Calculated properties

C2H16N4O18P2U2 [P-1] was studied in r²SCAN+rVV10, where its mean N Bader volume equals 8.8 Å3, its mean H Bader volume equals 4.1 Å3, its mean U Bader volume equals 14.5 Å3, its mean C Bader volume equals 7.5 Å3, its mean P Bader volume equals 3.8 Å3 and its mean O Bader volume equals 16.3 Å3.